Computed values

* CsHgF3(100)/BaSiF6(11-20) interface: r2SCAN+rVV10 interface separation energy 0.526 J m-2, shortest nearest-neighbour distance across the interface 2.35 Å, interface dipole -0.566 eV
* 2D heterostructure WS2/ZrSSe: r2SCAN+rVV10 with HSE06 band edges (remark: this method failed a lab check: barrier for holes) hole barrier from ZrSSe into WS2 -0.443 eV